MVS run on manganese cobalt aluminum germanide (Mn₂Co₄AlGe) (P4/mmm, tetragonal), +1.5% axial strain in the [001] direction finished: DOS near EF (about ±0.2 eV) = 0.681 states/eV per atom, spin polarisation in the vicinity of the Fermi level = -29.53 %, largest atomic spin magnetic moment = 3.272 Bohr magnetons
AM05 run on Ti₃Zr₃VBi₂ intermetallic (P-62m, hexagonal) finished: calculated energy gap = 0.0 eV
rigid-ion Morse (force field) run on ordered Zr₀.₅Ti₀.₅O₂ (R-3m, rhombohedral) finished: cell volume per atom = 11 Å3/atom
HSE06 run on Mg6TiO8 (Fm-3m) finished: lowest photon energy hν with α ≥ 10 μm⁻¹ = 5.617 eV, R at 589 nm = 7.768 %, real refractive index (589 nm) = 1.773, absorption index k at 589 nm = 0.000, real refractive index (193 nm) = 2.079, absorption index k at 193 nm = 0.135
PBEsol run on lead titanium tin oxide (Pb₃Ti₂SnO₉) (Cm, monoclinic), -1.5% axial strain in the [001] direction finished: hole eff. mass (directional harmonic avg.) = 0.607 m0, energy difference ΔE with respect to the unstrained lattice = 1.874 meV atom⁻¹, σ_uniaxial (tensile > 0) = -3.006 GPa
PBEsol run on Rb2Na3Br5 (C2/m), -1% uniaxial strain along [001] finished: hole eff. mass (directional harmonic avg.) = 1.226 m0, energy difference ΔE with respect to the unstrained lattice = 0.234 meV atom⁻¹, σ_uniaxial (tensile > 0) = -0.195 GPa
HSE06 run on manganese oxide (Mn₃O) (P6₃22, hexagonal), in the Mn₃N lattice finished: calculated energy gap = 0.0 eV
rev-vdW-DF2 run on Mo4Se5Te3 (P3m1) finished: heat of formation = -0.5 eV/atom